DFT results

compound, space group, case, theory, computed band gap [eV]
(0 1 0) Fe2Pt2Pd5 surface, C2/m, thickness t = 5.7 Å, HISS, 0.00